Simulation summary

crystal; symmetry; system; experimental value; method; net magnetic moment [μB per atom]
Ti-Co-Al compound TiCo₂Al₂; I4/mmm, No. 139; at 2 GPa; -; r2SCAN; 0.82
Co-Ni compound CoNi; R3̄m, No. 166; -; CoNi (Fm-3m): saturation moment per atom 1.2 μB (extrapolated to 0 K and infinite field, magnetic induction); PBEsol; 1.14